Formula; Symmetry; Theory; Result
HfSe2S; P21/m, no. 11; DFT-r2SCAN; atomic volume 23.1 A^3/atom
Ag2AlBO4; I-4, no. 82; DFT-HSE06; calculated band gap 2.47 eV
AgScSe2(10-17) surface; R3m, no. 160; DFT-r2SCAN; surface energy σ 0.48 J/m2
MoIr2; Cmcm, no. 63; DFT-r2SCAN; magnetic moment per atom 0.00 μB per atom